[DLPNO-CCSD(T)/CBS//B3LYP-D4 plus ωB97M-V/SMD solvation with no outer waters] [In(H2O)6]³⁺ + CH2N5⁻ ⇌ [In(CH3N5)(OH)(H2O)4]²⁺ + H2O in water, ligand, in any protonation state: 5-aminotetrazolate (remark: the same calculation in ωB97M-V/SMD missed its lab check; the method's mean absolute error on like measurements is 9.5 log units): log10 of the binding constant at 25 °C = 11.4
[ωB97M-V/C-PCM//B3LYP-D4 with no outer waters] complex formation step C6H5N3 + [Fe(H2O)6]³⁺ ⇌ [Fe(C6H5N3)(H2O)5]³⁺ + H2O in aqueous medium, ligand, in any protonation state: benzotriazole (remark: the same calculation in ωB97M-V/SMD missed its lab check): log10 of the binding constant at 25 °C = 2.2
[ωB97M-V/C-PCM//B3LYP-D4 with no outer waters] [Ni(H2O)6]²⁺ + C4H4O4²⁻ = [Ni(C4H4O4)(H2O)5] + H2O (aqueous), ligand, in any protonation state: succinate (remark: the same calculation in ωB97M-V/SMD missed its lab check): log10 of the binding constant at 25 °C = 22.1
[ωB97M-V/SMD//B3LYP-D4 with 12 explicit outer waters] anation of aqueous [RhCl(H2O)5]²⁺ by Cl⁻ yielding [RhCl2(H2O)4]⁺ + H2O (remark: this method missed its lab check; the method's mean absolute error on like measurements is 1.8 log units): log10 of the binding constant at 25 °C = 1.9, standard Gibbs energy of reaction at 25 °C = -10.6 kJ/mol